Formula, Symmetry, Method, Remark, Alloy formation enthalpy from the C2/m parent compounds Fe2Co3Pt2 and Fe2Co3Pd2 [meV atom⁻¹]
monoclinic Fe2Co3PdPt, No. 8, DFT-LDA, doubtful: it includes the strain energy of another functional's geometry, -1.953